{"compound": "1,2,4-triazole adsorbed on amorphous SiO2 with 4.1 OH per nm²", "system": "intact molecule, surface coverage 0.69 nm^-2", "method": "rev-vdW-DF2//r2SCAN+rVV10", "remark": "the same calculation in r2SCAN+rVV10 missed its lab check; distant slab atoms move, so it may depend on the cell's size; one small patch, and a learned potential made the glass; the surface is metastable, as it has a lower form", "adsorption energy E_ads (negative = exothermic) [eV]": -1.17}
{"compound": "CH4 adsorbed on Si(100)-(2×1) with one OH and one H per dimer, all OH on the same side of the row", "system": "intact molecule, surface coverage 0.85 nm^-2", "method": "r2SCAN+rVV10", "remark": "not checked against measurements", "adsorption energy E_ads (negative = exothermic) [eV]": -0.14}